Calculated properties

compound & space group & method & result \\
\hline
La6As3PSe2 & #12 & r2SCAN+rVV10 & ΔH_f -2.0 eV per atom \\
TlNbV2O8 & Pnma & r2SCAN & average volume per atom 16 Å3/atom \\
ZrTiCS & P63mc & r2SCAN & average volume per atom 14 Å3/atom \\
Hf3PdAl3Ge2 & #189 & r2SCAN & ε″ (interband, 3 eV) 17; ε″ (interband, 5 eV) 12 \\
MoSeS & P-3m1 & r2SCAN+rVV10 & molybdenum 4d occupation number per atom 5.2; band center ε_4d − E_VBM of occupied Mo states -3.45 eV; selenium 4p occupation number per atom 4.2; band center ε_4p − E_VBM of occupied Se states -3.85 eV; sulfur 3p occupation number per atom 4.3; band center ε_3p − E_VBM of occupied S states -3.87 eV \\
C15H6BrNO3 & #2 & r2SCAN+rVV10 & electron DOS effective mass 3.8 mₑ; effective density of states in the conduction band at 300 K 1.9e+20 per cm³; gap to the next-higher conduction band 0.14 eV; hole effective mass m_p* 2.7 mₑ; hole density-of-states effective mass 3.4 mₑ; VB effective density of states at 300 K 1.6e+20 per cm³ \\
CsMgInCl6 & #149 & r2SCAN+rVV10 & ΔH_f -1.9 eV per atom \\
CaIrGaAl & #36 & r2SCAN & abs(C_Q) for Ga 38.1 MHz; highest NQR transition frequency for Ga 19.1 MHz; electric field gradient V_zz at Al 3.76 ×10²¹ V/m²; asymmetry parameter of the electric field gradient at Al 0.03; abs(C_Q) for Al 13.3 MHz; highest NQR transition frequency for Al 4.00 MHz \\
SrPd4Au8 & #139 & r2SCAN & incompressibility 128 GPa \\
Ca2GeSe4 & #4 & r2SCAN+rVV10 & germanium 4s occupation number per atom 1.3; band center ε_4s − E_VBM of occupied Ge states -9.44 eV; germanium 4p occupation number per atom 2.3; selenium 4p occupation number per atom 4.9; band center ε_4p − E_VBM of occupied Se states -1.84 eV \\
NaAg2MnBr6 & R3 & r2SCAN+U+rVV10 & average volume per atom 26 Å3/atom \\
C15H12O5 & #2 & r2SCAN+rVV10 & mean atoms-in-molecules (AIM) basin volume for C 9.2 Å3; mean atoms-in-molecules (AIM) basin volume for H 6.1 Å3; mean atoms-in-molecules (AIM) basin volume for O 14.7 Å3 \\
Y2MnSi & #38 & r2SCAN & average volume per atom 23 Å3/atom \\
Mn2Al5 & C2/m & r2SCAN & logarithmic volume derivative of the magnetic moment 1.42; inverse volume compressibility 89.4 GPa \\
Cr3Al4 & #139 & r2SCAN & shear modulus 91.0 GPa; modulus of elasticity 215 GPa; Poisson ratio 0.18; density 4.53 g cm⁻³; inverse volume compressibility 111 GPa; Ranganathan–Ostoja-Starzewski anisotropy index 1.3 \\
Ba2Ga3Ge & #25 & r2SCAN & C11 104 GPa; C12 18.3 GPa; C13 21.4 GPa; C22 83.3 GPa; C23 17.6 GPa; C33 106 GPa \\